r²SCAN predicts that the scandium zirconium nitride Sc5ZrN4 (C2/m) has an average volume per atom of 14.1 A^3/atom.
r²SCAN predicts that Ti4BN2 (C2/m) has an average volume per atom of 11.5 A^3/atom.
r²SCAN gives the Ti-Ta-Nb compound TiTa3Nb2 (Cmmm) an average volume per atom of 17.9 A^3/atom.
r²SCAN predicts that the Ca-Y-Ni compound CaYNi (Cmcm) has an average volume per atom of 27.2 A^3/atom.
r²SCAN predicts that the barium calcium oxide BaCaO2 (Pnma) has an average volume per atom of 17.6 A^3/atom.
r²SCAN+rVV10 gives the bismuth indium telluride BiIn4Te3 (I4/mmm) an average volume per atom of 29.7 A^3/atom.
r²SCAN gives the Sc-Fe-Ga compound Sc4Fe3Ga16 (P4/mmm) an average volume per atom of 16.3 A^3/atom.
r²SCAN gives the niobium nitride Nb54N (P4/mmm) (no spin) an average volume per atom of 17.8 A^3/atom.